Simulation summary

A Si atom (in C3H9Si; bonded to 3 C, and to Si of the surface) of reacted SiMe3(NHSiMe3) (split into C3H9Si (on Si) and C3H10NSi (on Si)) on clean (010) face of orthorhombic NiSi (Pnma, shortest axis b) (coverage 0.44 per nm²) was studied in RPBE ΔSCF on r2SCAN+rVV10 geometries (remark: its lab check passed, but had no case like this; the thin slab distorts; the surface is metastable, as it has a lower form; other products may be lower), where its core-level Si 2p3/2 binding energy (from the Fermi level, calibrated to one measured line) equals 99.63 eV and its core-level Si 2p3/2 binding-energy shift (relative to the substrate's own line) equals -0.05 eV.

Within HSE06 ΔSCF on r2SCAN+rVV10 geometries, a surface Si atom (bonded to H and 3 N; 0.2 Å below the adsorbate-free surface's top heavy atom) beside reacted AsH3 (split into AsH (on N and Si), H (on Si) and H (on N)) on bare (0001) face of beta-Si3N4 (coverage 0.67 per nm²) (remark: its lab check passed, but had no case like this; the surface is metastable, as it has a lower form; other products may be lower) is found to have a core-level Si 2p3/2 binding energy (from the vacuum level of the adsorbate-free surface, calibrated to one measured line) of 107.02 eV and a core-level Si 2p3/2 binding-energy shift (relative to the substrate's own line) of 0.21 eV.